Calculated properties

BaSrCl₄ (barium strontium chloride) [P4/mmm], (101) face, film 16.3 angstroms in thickness
functional: HSE06@PBE
theoretical Eg: 6.52 eV